Formula & Symmetry & Functional & Lowest zone-center optical phonon frequency (negative if imaginary) [cm-1] \\
\hline
FeNaS$_2$O$_8$ & C2/m, monoclinic & PET-OMat-S (machine-learned potential) & 54.52 \\